Simulation summary

## bixbyite In2O3 [#206], substitutional P impurity at the O site (P_O), charge +3, P relaxed off the site, like an interstitial beside a vacancy, no free-carrier scattering, 1e20 defects/cm³
r²SCAN + T-matrix and Boltzmann transport results
remark: this method missed its lab check on dopants that give free carriers; the defect's scattering is probably a little low
κL reduction at 300 K: 44 %
excess thermal resistivity at 300 K: 59 m K/kW